Calculated properties

We ran PBEsol+U on triclinic O$_{10}$TaV$_3$ (P1, #1) (remark: doubtful: it includes the strain energy of another functional's geometry) and found that its alloy formation enthalpy from the C2/c parent compounds Ta$_2$O$_5$ and V$_2$O$_5$ is 7.305 meV atom⁻¹.